## FrAsH in C2/m
r2SCAN+rVV10 results
volume per atom: 29.1 A^3/atom

## Ba2MgAl3Ge4 in #115
DFT (r2SCAN) results
imaginary dielectric function ε_2 (interband only) at 3 eV: 21
imaginary dielectric function ε_2 (interband only) at 5 eV: 6.0

## Ca2PdPt4Ge3 in P-4m2
DFT (r2SCAN) results
Pd 4d PDOS per atom integrated over occupied states: 9.4
occupied Pd 4d band centre relative to E_F: -2.87 eV
Pt 5d PDOS per atom integrated over occupied states: 9.1
occupied Pt 5d band centre relative to E_F: -3.88 eV
Ge 4s PDOS per atom integrated over occupied states: 1.6
occupied Ge 4s band centre relative to E_F: -9.30 eV

## VFe4Pd in F-43m
DFT (r2SCAN) results
intensity reflection coefficient at 450 nm: 57 %
intensity reflection coefficient at 550 nm: 59 %
intensity reflection coefficient at 633 nm: 57 %
intensity reflection coefficient at 650 nm: 57 %

## La4Sn3 in #220
hybrid DFT (HSE06) results
calculated energy band gap: 0.00 eV

## MgNb2Ru3 in #123
DFT (r2SCAN) results
imaginary dielectric function ε_2 (interband only) at 3 eV: 27
imaginary dielectric function ε_2 (interband only) at 5 eV: 15

## B2 MgAg in Pm-3m
DFT (r2SCAN) results
Drude plasma frequency: 8.63 eV
r.m.s. Fermi speed: 13.8 ×10⁵ m/s
λ × ρ_0: 9.25 ×10⁻¹⁶ Ω m²

## MnAg7 in #225
DFT (r2SCAN) results
rigidity modulus: 29.9 GPa
Young's modulus of elasticity: 81.7 GPa
transverse contraction ratio: 0.37
ρ: 9.79 g/cc
modulus of hydrostatic compression: 101 GPa
Ranganathan–Ostoja-Starzewski anisotropy index: 1.5

## Ag3CoPd3O8 in C2/m
r2SCAN+U results
density of states at the Fermi level: 0.21 per eV per atom

## NbNi6In in #123
DFT (r2SCAN) results
imaginary dielectric function ε_2 (interband only) at 3 eV: 18
imaginary dielectric function ε_2 (interband only) at 5 eV: 7.5

## C6H12MnN8O2 in #15
r2SCAN+rVV10 results
nearest-neighbour bond length d(O–H): 0.98 Å
nearest-neighbour bond length d(C–H): 1.09 Å
closest N–N contact distance: 1.17 Å
nearest-neighbour bond length d(C–N): 1.33 Å
nearest-neighbour bond length d(Mn–O): 2.12 Å

## Rb5KF5 in #12
r2SCAN+rVV10 results
volume per atom: 24.3 A^3/atom